First-principles data

Formula & Symmetry & System & Functional & Remark & Result \\
\hline
N vacancy with added H and F near the interface of Si3N4 on the polar faces of GaN & - & 1.2 Å into the amorphous Si3N4 from interface 1, the Ga face, (0001), of GaN against Si3N4 & HISS & one site in one model; not checked against measurements & passivation energy relative to molecular H₂ and F₂, EF at GaN mid-gap, negative when exothermic -5.40 eV; passivation reaction energy (negative if exothermic) from HF (Fermi level at mid-gap of GaN) -2.36 eV \\
the reaction CH3CH2OH* → CH3CHOH* + H* on Rh(111) precovered with 3.0 CH2CHCH2 per nm² & - & 1.01 nm² cell & optB88-vdW//rev-vdW-DF2 & the same calculation in rev-vdW-DF2 missed its lab check on clean surfaces' barriers & forward activation barrier from the adsorbed reactant 0.83 eV; reverse reaction barrier with respect to separately adsorbed products 0.56 eV \\
reaction Ni(tmeda)Cl2* + Al* → Ni(tmeda)Cl* + AlCl* on Al-terminated Ni2Al3(10-11) & - & tmeda: tetramethylethylenediamine & harmonic transition-state theory on RPBE//rev-vdW-DF2 & the barrier may be too low, as DFT didn't follow the whole path & lg(kf/s⁻¹) at 200 °C, site-normalised, unit coverages 7.3; lg(kf/s⁻¹) at 300 °C, site-normalised, unit coverages 8.2; lg(kf/s⁻¹) at 400 °C, site-normalised, unit coverages 8.9; log10 of the reverse rate coefficient in s⁻¹ per surface site at 300 °C, for unit coverages of the reacting species 1.5 \\
scission by HF(aq) with HCl(aq) of the Si–N bond in the Si(NH₂)(OH)₂-NH₂ cluster model of SiN_x & - & 3 further explicit waters, etchant at 1 mol/L, its parts already together, associative path & ωB97M-V/C-PCM//B3LYP-D4 & this method missed its lab check; ωB97M-V's Si-N barriers are far below those from measured etch rates & largest free energy barrier at 25 °C measured from the reactants or any preceding minimum 41.3 kJ mol⁻¹; log10(k_Eyring/s⁻¹) per bond at 25 °C with 1 mol/L pre-associated etchant 5.5 \\
hydroxylated monoclinic HfO₂(1̄11) with terminal and bridging OH densities of 2.3 and 2.3 nm⁻² respectively & - & band of the bend of OH bonded to two Hf (the lower in wavenumber of 2 such; one mode per cell) at the reacting site before the step O-H* + InMe3 → O-InMe2* + CH4, 1.3 nm² cell & PBEsol & not checked against measurements & out-of-plane IR intensity per cell 25 km/mol \\
CuCl(110) & - & reaction Cu* + Cl* + Htfac(g) → Cu vacancy + Cu(tfac)(g) + HCl(g) (tfac = trifluoroacetylacetonate) at a top Cu atom (originally bonded to 3 Cl), 1.60 nm² cell & ωB97M-V//r²SCAN+rVV10 & r2SCAN+rVV10 missed its lab check on which materials etch; the whole slab distorted, so it may not be the real surface & overall reaction energy, normalised to the number of atoms removed 2.91 eV \\
the aqueous oxidation of the Si-H bond of SiH(SiH3)2-H (a cluster model of silicon) by H2O2 & - & 1 further explicit water, etchant at 1 mol/L, multistep oxidation & ωB97M-V/SMD//B3LYP-D4 & this method missed its lab check; the change with temperature is unreliable & largest free energy barrier at 80 °C measured from the reactants or any preceding minimum 163.3 kJ mol⁻¹; lg(k/s⁻¹) per bond from Eyring theory at 80 °C and c(etchant) = 1 mol/L -11.3 \\
a-InGaO (In:Ga = 1:2) & - & Ga atom (bonded to 4 O; to 5 O without the defect; 3.05 Å from the defect) at interstitial H (charge -1; as a hydroxyl; nearest metals In at 2.5 Å, In at 2.5 Å, In at 2.5 Å, Ga at 2.9 Å and Ga at 3.1 Å) & r2SCAN & such values missed their lab check; a learned potential made the glass; metals trap two of the electrons, and in HSE06 such forms are almost never as stable as charge +1; includes a lasting rearrangement of the glass & gallium-71 quadrupolar coupling C_Q 19.5 MHz; electric field gradient asymmetry parameter 0.44 \\
aqueous Sc-O scission with H₃PO₄ as the etching species (Sc(OH)F(H₂O)-OSc(OH)₂(H₂O) cluster for Sc₂O₃) & - & 3 further explicit waters, etchant at 1 mol/L, a path on which the metal first binds the new group & ωB97M-V/C-PCM//B3LYP-D4 & this method missed its lab check; the change with temperature is unreliable; the metal has fewer neighbors than in many solids, so may react far more easily than its film; the metal may hold too few waters; ωB97M-V's barriers on metals are below measured ones; forms with a further bridge, which can be much lower, were left out & lg(k/s⁻¹) per bond from Eyring theory at 80 °C and c(etchant) = 1 mol/L 3.4; lg(k/s⁻¹) per bond from Eyring theory at 160 °C and c(etchant) = 1 mol/L 5.0 \\
cubic PtAl₂ & Fm3̄m & vacancy-assisted rhenium migration, on Al's site, paired with a vacancy of Al, rich limits set by the pure elements or spontaneous vacancies, ignoring other compounds & optB86b-vdW on r²SCAN geometries & the same calculation in r2SCAN missed its lab check; a structure wasn't relaxed in its final electronic state; diffusion in real samples may be far faster & Ea for diffusion, equilibrium cv, Pt-rich 2.65 eV; Ea for diffusion, equilibrium cv, Al-rich 3.97 eV \\
aqueous Ga-O scission with NH₃ as the etching species (Ga(OH)₂(H₂O)-OGa(OH)₂(H₂O) cluster for Ga₂O₃) & - & 3 further explicit waters, etchant at 1 mol/L, a path on which the metal first binds the new group & r²SCAN-D4/SMD//B3LYP-D4 & this method missed its lab check; includes the metal's uptake of water; the metal may hold too few waters; forms with a further bridge, which can be much lower, were left out & Gibbs free energy of the intermediate (bond intact, new non-water ligand on the metal) relative to the separated reactants at 25 °C -28.9 kJ mol⁻¹; Gibbs energy at 25 °C of the second transition state, where the gallium–oxygen bond breaks, referenced to infinitely separated reactants -7.3 kJ mol⁻¹ \\
bond-breaking step CH₃CH(CH₃)OH* → CH₃CH(CH₂)OH* + hydrogen adatom on iridium (111) with a preadsorbed PF₃ density of 2.9 nm⁻² & - & 1.03 nm² cell & r²SCAN+rVV10//rev-vdW-DF2 & the same calculation in rev-vdW-DF2 missed its lab check on clean surfaces' barriers; any barrier to entering the layer is left out & apparent activation barrier, referenced to the gas-phase reactant -0.52 eV \\
a-InZnO (In:Zn = 1:2) & - & Zn atom (bonded to 4 O; to 5 O without the defect; 2.35 Å from the defect) at an O vacancy (charge +2; the missing O was bonded to 4 Zn; nearest metals Zn at 2.0 Å, Zn at 2.4 Å, Zn at 2.8 Å, Zn at 2.8 Å and Zn at 3.1 Å) & r2SCAN & such values missed their lab check; a learned potential made the glass; includes a lasting rearrangement of the glass & C_Q(⁶⁷Zn) 14.9 MHz; electric field gradient asymmetry parameter 0.59 \\
FSG dielectric (SiOF) with [F] = 7 at.% (Si₃₆F₈O₆₈) & - & reaction Si-O + H2S → Si-SH + H-O of one molecule with one Si-O bond, at one 1.62 Å bond picked as typical, with the attacked Si bonded to 4 O, and the leaving O to 2 Si at an angle of 142° to the bond, with the molecule beside it, before it reacts & r²SCAN+rVV10 & the glass is a bond-switching model & Si–O distance (attacked atom to leaving atom) 1.62 Å; r(Si_attacked–S_molecule) 5.68 Å; d(S_molecule–H_transferred) 1.34 Å; distance of the transferred hydrogen atom from the leaving oxygen atom 6.43 Å \\
cubic Al₂Ca & Fd3̄m & Alᵢ, in an open site, not as a dumbbell, lowest such form found & PBEsol + dilute-defect thermodynamics & not checked against measurements & Arrhenius formation energy at 300 °C at exact stoichiometry 2.98 eV; effective defect formation energy E_f,eff from the local Arrhenius slope of concentration at 300 °C, off-stoichiometric with 0.2 at.% excess Al 2.53 eV; effective defect formation energy E_f,eff from the local Arrhenius slope of concentration at 300 °C, off-stoichiometric with 0.2 at.% excess Ca 3.52 eV \\
dimer-reconstructed Si(100)-(2×1) surface with each dimer atom capped by one I & - & etch step (*Si)2(*SiI)SiI + Br(g) → (*Si)2SiIBr + *SiI• (Br• breaking the Si-Si dimer bond), 1.18 nm² cell & HSE06-D3(BJ)//r²SCAN+rVV10 with a ωB97M-V cluster correction & r2SCAN+rVV10 missed its lab check on barriers; includes the strain of a crowded layer; semilocal DFT tends to lower or remove radicals' barriers & activation energy from the adsorbed state 0.87 eV; effective barrier, defined as the largest rise from any state to a later state 1.11 eV \\